We ran DFT-LDA on Zr2TiMoC4 (#160) and found that its near-Fermi-level density of states (DOS, window half-width ≈ 0.4 eV) is 0.296 states/eV per atom.

We ran r²SCAN on neutral H in an interstitial position (H_{i}) in YPdAl5 (#123) (28 atoms per supercell) and found that its near-Fermi-level density of states (DOS, window half-width ≈ 0.4 eV) is 0.260 states/eV per atom.

When a neutral In vacancy (site 4 of 4) in In4Al4PAs7 (R3m) (48-atom cell, from the pure elements) is calculated with r²SCAN (remark: doubtful), the defect formation enthalpy ΔHf is 3.52 eV.

We ran r²SCAN on BaGeAsP (I212121) (remark: doubtful) and found that its effective mass of electrons is 0.34 m_0.